According to PBEsol, VNbO4 in P-4m2 (same cell size and shape as ScNbO4) has a magnetization M of 0.33 μB per atom.